| crystal | system | functional | remark | result |
|---|---|---|---|---|
| Cu<sub>2</sub>O(100) with 5.6 bridging OH/nm² (model of native copper oxide) | tricarbonyl(1,3-cyclohexadiene)ruthenium adsorbed, surface cell area 1.43 nm² | HSE06-D3(BJ)//r²SCAN+rVV10 | not checked against measurements | ΔE<sub>ads</sub> for the molecularly adsorbed state (negative = stable) -0.87 eV |
| WF5 adsorbed on Si-terminated tetragonal WSi2(112) | - | optB88-vdW//rev-vdW-DF2 | the same calculation in rev-vdW-DF2 missed its lab check on binding energies; some starts fell apart, so it may be short-lived | harmonic ΔG<sub>ads</sub> at 200 °C, 10 Pa -1.02 eV; harmonic ΔG<sub>ads</sub> at 300 °C, 10 Pa -0.72 eV; harmonic ΔG<sub>ads</sub> at 400 °C, 10 Pa -0.43 eV |
| reaction [NbO(OH)3(H2O)2] + Cl⁻ + H⁺ ⇌ [NbOCl(OH)2(H2O)2] + H2O in aqueous solution | - | ωB97M-V/C-PCM//B3LYP-D4 with no outer waters and a literature proton hydration energy | not checked against measurements, and ωB97M-V/SMD's mean absolute error on binding constants is 8.1 log units | log_10 K (25 °C) 3.7 |
| Si | Sn–vacancy complex (SnSi–VSi), charge -1, spin 1/2, about C2h symmetry, nucleus: Si with 4 Si at 2.35 to 2.36 Å, 3.89 Å from the atom with the most spin, mean of 4 alike | hybrid DFT (HSE06) | sensitive to the k-mesh | N↑ − N↓ in the atom's Voronoi cell 0.016 electrons; l = 0 projected spin population in the atom's PAW sphere 0.001 electrons; p contribution to the site's PAW-sphere spin magnetisation 0.006 electrons |